Calculated properties

free-standing (01-11) film of 6 cation layers cut from hexagonal (P-3m1) La2O3, 3 H2O adsorbed per side per 55 Å², (2×1) surface unit cell, indices of the 3.9 × 3.9 × 6.1 Å bulk cell; r²SCAN+rVV10 (remark: not checked against measurements); mean bond length of H2O bound to 2 cations (at the surface): 2.89 Å; mean Bader charge of H2O bound to 2 cations (at the surface): -0.05 e